{"compound": "ordered Mg0.75Cd0.25Se", "space_group": "No. 215", "method": "r2SCAN+rVV10", "formation energy [eV/atom]": -1.27}
{"compound": "PtSiS", "space_group": "P213", "system": "temperature: 300", "method": "DFT-HSE06", "lattice thermal conductivity along c at 300 K by the Boltzmann equation in HSE06 [W/(m K)]": 47.23}